DFT results

DFT (LDA) predicts that a VIr3In2(1 1 0) slab [No. 123] (film thickness 6.2 Å) has a density of states N(E) averaged over approximately EF ± 0.2 eV of 0.995 states/eV per atom. PET-MAD-S 1.6 (machine-learned potential) gives the (100) surface of Cs3NaTe4 [Immm] (8.6 Å film) a γ_surf of 0.25 J m-2. PET-OMat-S (machine-learned potential) predicts that Ni2AgIn2 [No. 164] has a min. optical phonon freq. at Γ (imag. as negative) of 55.47 1/cm. HSE12s predicts that a neutral Al vacancy defect (next to 3 N and 1 P) in In2Al2N3P [No. 6] (cell size N_atoms = 32) has a density of states N(E) averaged over approximately EF ± 0.4 eV of 0.196 states/eV per atom. PET-OMat-S (machine-learned potential) predicts that vanadium-site W in Ta2VFe3 [No. 166] (1 out of 4) has a ΔE_sub of 0.70 eV. HISS gives BaSrHfS4 [No. 65] (remark: doubtful) an average electron effective mass of 0.28 mₑ. DFT-PBEsol gives a neutral Rh vacancy defect in YRhPt [No. 74] (36-atom cell, chemical potentials of the pure elements) (remark: doubtful: it relaxed to a cell whose proportions differ from the given one's by over 8%) a formation energy of 2.15 eV. r²SCAN+rVV10 gives Sb-site Si in Rh4Zn3Sb [No. 139] (1 out of 4) a ΔE_sub of -1.07 eV. DFT-HSE06 predicts that Li2NbO3 [No. 12] has a formation enthalpy of -2.43 eV per atom. DFT-HSE06 predicts that the (1 1 0) surface plane of carbon nitride imide (HC2N3) (film thickness 7.7 Å) has an ionisation energy of 7.42 eV. N12-SX predicts that a Ba2InO3Br(1 0 0) slab [No. 129] (film thickness 8.5 Å) has a theoretical energy gap of 2.57 eV. DFT-PBEsol predicts that a (100) slab of LaCoNiP2 (t ≈ 8 Å, outermost La atoms replaced with Gd) has a mean nearest-neighbor separation of 2.342 angstrom, a vertical height h between the lowest and highest atoms of 5.916 angstrom and a nearest-neighbor distance between a substituted site and the rest of the film of 2.934 angstrom. DFT-HSE06 predicts that YU3Bi4 [Pm-3m] has a density of states N(E) averaged over approximately EF ± 0.4 eV of 0.234 states/eV per atom, a spin polarisation in the vicinity of the Fermi level of 70.92 %, a largest local spin magnetic moment μ_spin of 2.812 μ_B and a ΔE_mix vs. Fm-3m UBi and Fm-3m YBi of 12.66 meV/atom. HSE12s gives VMoAs4 [No. 8] a theoretical energy gap of 0.00 eV. rVV10 predicts that W3VS5Se3 [No. 156] has a density of states N(E) averaged over approximately EF ± 0.4 eV of 0.173 states/eV per atom, a spin polarisation in the vicinity of the Fermi level of -24.72 % and a largest local spin magnetic moment μ_spin of 0.791 μ_B. DFT-HSE06 gives Sr-site Lu (12-fold site) in Sr5Bi2O2 [No. 123] (1 out of 20) a theoretical widest DOS gap near the Fermi level EF of 1.032 eV and a theoretical HOMO-LUMO energy gap ΔEHL of 0.000 eV.